Q: What does PBE0-1/3 give for Rb2Na2Mg3ZnAs4 in Fmm2, #42 (remark: doubtful: it includes the strain energy of another functional's geometry)?
A: The ΔH_mix relative to RbNaMg2As2 (P4mm) and RbNaZn2As2 (P4mm) is -1.742 meV atom⁻¹.